Formula & Space group & Theory & a-axis lattice constant [Å] & b lattice parameter [Å] & Lattice parameter c [Å] \\
\hline
ordered Ge0.5Si2.5N4 & #6 & PBEsol & 7.678 & 2.939 & 7.702 \\